DFT results

With r2SCAN+D3(BJ), we obtain for trigonal Ga<sub>5</sub>Al<sub>3</sub>Se<sub>7</sub>S (P3m1, #156) an a of 3.727 Å, a unit cell dimension c of 32.19 Å, a crystallographic density D<sub>x</sub> of 4.351 g/cm^3, an average distance from each atom to its closest neighbor of 2.434 Å, a min. Ga–1NN distance of 2.374 Å and a maximum first-shell bond length around gallium of 2.481 Å.